## AlCl₃ on dmap-covered Al-terminated θ-CuAl₂(001) (2.2 dmap per nm²), 1.83 nm² cell, dmap: 1-dimethylamino-2-propoxide
rev-vdW-DF2 results
remark: the surface itself rearranges; the layer rearranges into a higher form than its reference, and a lower one may exist
work function shift upon adsorption: 0.66 eV
largest harmonic frequency of the adsorbed species: 409 cm⁻¹

## C$_2$H$_6$ on an otherwise clean Ti(0001) surface, coverage 0.84 per nm², intact
r2SCAN+rVV10 results
remark: the slab's magnetism is unchecked; the slab's magnetism is probably much exaggerated
Δφ upon adsorption: -0.30 eV
size of the Hirshfeld-partitioned spin moment on the adsorbed species: 0.27 μB